First-principles data

formula; case; theory; remark; result
bare Co(0001) surface; "surface Co atom (bonded to 9 Co, and to Ta of the adsorbate; 0.1 Å below the adsorbate-free surface's top heavy atom) beside intact adsorbed TaCl5, coverage 1.19 per nm²"; RPBE ΔSCF on r2SCAN+rVV10 geometries; "its lab check passed, but had no case like this; about the mean of a spin-split line"; ΔEB(Co 2p3/2) relative to the substrate line 0.01 eV
bare Rh(111) surface; "Co atom (in C5H5Co; bonded to 5 C, and to 3 Rh of the surface) of the adsorbed product of the step Co(C5H5)(CO)* → Co(C5H5)* + CO* (earlier: CoCp(CO)2 dissociates at its bond to CO), coverage 1.01 per nm²"; RPBE ΔSCF on r2SCAN+rVV10 geometries; "not checked against measurements; may be in another magnetic state; the product may have lower forms; less sure for a transition metal in a compound"; core-level Co 2p3/2 binding-energy shift (relative to Co bonded to 7 C in gaseous CoCp(CO)2, after adding the adsorbate-free surface's work function) -3.04 eV